Simulation summary

We ran GGA-PBEsol on the (100) face of UGeTe in I4/mmm (film 4.1 angstroms in thickness) and found that its avg. NN distance rNN is 2.835 Å, its height difference between the highest and lowest nuclei in the film is 3.693 Å and its shortest nearest-neighbor distance is 2.682 Å. We ran GGA-PBEsol on a thin film exposing the (010) face of manganese orthogermanate (approximately 14 Å thick, with Mg on the outermost Mn sites) and found that its avg. NN distance rNN is 1.938 Å, its thickness t measured between outermost atomic centres is 12.52 Å and its distance from a substituted site to the nearest host atom in the film is 1.893 Å. We ran GGA-PBEsol on a (10-10) film of LaNi2Ga (about 11 Å thick (on the ordered crystal's own axes), with Y for the outermost La) and found that its avg. NN distance rNN is 2.485 Å, its thickness t measured between outermost atomic centres is 9.205 Å and its distance from a substituted site to the nearest host atom in the film is 2.736 Å. When a thin film exposing the (110) face of CaLaZnIn (approximately 8 Å thick, with Sr on the outermost Ca sites) is calculated with GGA-PBEsol, the avg. NN distance rNN is 3.164 Å, the thickness t measured between outermost atomic centres is 6.058 Å and the distance from a substituted site to the nearest host atom in the film is 3.388 Å. When the (100) surface of MgPt5Pd2 in I4/mmm (7.8 Å film) is calculated with r²SCAN, the avg. NN distance rNN is 2.708 Å, the height difference between the highest and lowest nuclei in the film is 6.273 Å and the shortest nearest-neighbor distance is 2.677 Å. We ran r²SCAN on the (010) face of Mg3PdAu in Cmcm (film 7.9 angstroms in thickness) and found that its avg. NN distance rNN is 2.743 Å, its height difference between the highest and lowest nuclei in the film is 5.994 Å and its shortest nearest-neighbor distance is 2.719 Å. When the (100) face of Ta6Nb in C2/m (film 10.3 angstroms in thickness) is calculated with r²SCAN, the avg. NN distance rNN is 2.764 Å, the height difference between the highest and lowest nuclei in the film is 8.991 Å and the shortest nearest-neighbor distance is 2.649 Å. We ran r²SCAN on the (11-20) face of CsPbTlCl6 in P312 (film 10.8 angstroms in thickness) and found that its avg. NN distance rNN is 2.664 Å, its height difference between the highest and lowest nuclei in the film is 10.51 Å and its shortest nearest-neighbor distance is 2.407 Å. When the (10-11) face of Pd8AuSn6 in R-3 (film 12.4 angstroms in thickness) is calculated with GGA-PBEsol, the avg. NN distance rNN is 2.632 Å, the height difference between the highest and lowest nuclei in the film is 11.10 Å and the shortest nearest-neighbor distance is 2.553 Å. We ran r²SCAN on the (001) face of FeCo4Ni7 in P-1 (film 12.0 angstroms in thickness) and found that its avg. NN distance rNN is 2.420 Å, its height difference between the highest and lowest nuclei in the film is 10.06 Å and its shortest nearest-neighbor distance is 2.386 Å. When the (010) face of CdSnAsSb in Cc (film 13.4 angstroms in thickness) is calculated with r²SCAN, the avg. NN distance rNN is 2.670 Å, the height difference between the highest and lowest nuclei in the film is 12.03 Å and the shortest nearest-neighbor distance is 2.521 Å. When the (110) face of Ca2BiAs in P4/mmm (film 12.5 angstroms in thickness) is calculated with r²SCAN, the avg. NN distance rNN is 3.124 Å, the height difference between the highest and lowest nuclei in the film is 10.58 Å and the shortest nearest-neighbor distance is 3.035 Å.